ScCo₃B [Pm3̄m] was studied in r2SCAN+SOC, where its mean density of states in a window of roughly ±0.2 eV centred on EF equals 0.434 states/eV per atom, its maximum spin magnetic moment on a single atom equals 0.531 Bohr magnetons and its largest magnitude of the atomic orbital moment μL equals 0.028 Bohr magnetons.

Within HSE12, NbVW2 [P4/mmm] is found to have a mean density of states in a window of roughly ±0.2 eV centred on EF of 0.606 states/eV per atom and a Fermi-surface average of vF of 7.153 10⁵ m/s.

MnCoSi₄ [P4/mmm] was studied in DFT-PBEsol, where its mean density of states in a window of roughly ±0.2 eV centred on EF equals 0.592 states/eV per atom, its isotropic shear modulus μ (Hill approximation) equals 103.5 GPa, its polycrystalline Young's modulus (Hill) equals 262.0 GPa, its C11 equals 263.9 GPa, its C12 equals 140.0 GPa and its C13 equals 116.3 GPa.

Within r2SCAN+SOC, Ti2InC [P63/mmc] (-0.75% uniaxial strain along [0001]) is found to have a mean density of states in a window of roughly ±0.2 eV centred on EF of 0.292 states/eV per atom, an E_strained − E_unstrained of 0.675 meV atom⁻¹ and a uniaxial tensile stress (negative in compression) of -1.910 GPa.

ZrNbSi₂As₂ [P4mm] (lattice fixed to that of TiNbSi₂As₂) was studied in DFT-PBEsol, where its mean density of states in a window of roughly ±0.2 eV centred on EF equals 0.265 states/eV per atom, its direction-averaged Drude plasma frequency equals 3.822 eV, its intraband plasma frequency ωp (E ∥ ab) equals 4.365 eV, its free-carrier plasma energy in the c direction equals 2.390 eV, its bulk resistivity × MFP, directional mean equals 20.02 10⁻¹⁶ Ω m² and its in-plane ρλ product equals 15.75 10⁻¹⁶ Ω m².

NbZrTa₂N₄ [Pmm2] (lattice fixed to that of HfZrTa₂N₄) was studied in vdW-DF3-opt2, where its mean density of states in a window of roughly ±0.2 eV centred on EF equals 0.340 states/eV per atom.

MoIrGe [Imma] was studied in r2SCAN+SOC, where its mean density of states in a window of roughly ±0.2 eV centred on EF equals 0.533 states/eV per atom.

Within DFT (LDA), Hf₃ZrCN₃ [Pm3̄m] is found to have a mean density of states in a window of roughly ±0.2 eV centred on EF of 0.276 states/eV per atom.

Within DFT-r2SCAN, BaAg2P2 [I4/mmm] is found to have a mean density of states in a window of roughly ±0.2 eV centred on EF of 0.204 states/eV per atom.

Pd₂AuCu₃ [P4/mmm] was studied in SCAN, where its mean density of states in a window of roughly ±0.2 eV centred on EF equals 0.249 states/eV per atom.

Within HSEsol, HfZrVN3 [P3m1] (on the lattice of HfZrTiN3) is found to have a mean density of states in a window of roughly ±0.2 eV centred on EF of 0.406 states/eV per atom.

Within LDA (VWN), MnRh₂Al₃ [P4/mmm] (-0.75% (001) biaxial strain) is found to have a mean density of states in a window of roughly ±0.2 eV centred on EF of 0.352 states/eV per atom, a near-EF spin polarization of -9.68 % and a maximum spin magnetic moment on a single atom of 2.231 Bohr magnetons.

Within DFT-PBEsol, TiAg2Al3 [Pm] (on the lattice of TiCu2Al3) is found to have a mean density of states in a window of roughly ±0.2 eV centred on EF of 0.351 states/eV per atom, a direction-averaged Drude plasma frequency of 4.539 eV and a bulk resistivity × MFP, directional mean of 15.17 10⁻¹⁶ Ω m².

CaCu₂Al [R3̄m] was studied in DFT-r2SCAN, where its mean density of states in a window of roughly ±0.2 eV centred on EF equals 0.398 states/eV per atom, its Fermi-surface average of vF equals 7.945 10⁵ m/s, its direction-averaged Drude plasma frequency equals 6.510 eV, its intraband plasma frequency ωp (E ∥ ab) equals 7.486 eV, its free-carrier plasma energy in the c direction equals 3.880 eV and its bulk resistivity × MFP, directional mean equals 10.78 10⁻¹⁶ Ω m².

TiWSi₄ [F222] was studied in DFT-PBEsol, where its mean density of states in a window of roughly ±0.2 eV centred on EF equals 0.332 states/eV per atom, its isotropic shear modulus μ (Hill approximation) equals 134.4 GPa, its polycrystalline Young's modulus (Hill) equals 325.6 GPa, its direction-averaged Drude plasma frequency equals 3.471 eV, its bulk resistivity × MFP, directional mean equals 19.29 10⁻¹⁶ Ω m² and its Poisson's ratio (Voigt–Reuss–Hill average) equals 0.211.

MgZr2Ti [P4/mmm] was studied in DFT-HSE06, where its mean density of states in a window of roughly ±0.2 eV centred on EF equals 0.601 states/eV per atom.